Simulation summary

We ran HSE06 hybrid DFT on the H_i-H_i complex in polar orthorhombic hafnium dioxide in Pca21 (charge +1, spin 1/2, about C1 symmetry, nucleus: H with 1 O at 0.97 Å and 2 Hf at 2.44 to 2.45 Å, part of the defect, 2.9 Å from the atom with the most spin) (remark: this charge is never the stable one; the electron may be partly the host's own) and found that its ¹H Fermi contact coupling is -0.02 MHz, its electron–nuclear dipolar coupling A_dip of ¹H (A∥ = A_iso + 2A_dip) is 2.05 MHz and its net unpaired spin inside the atomic Voronoi polyhedron is 0.003 electrons.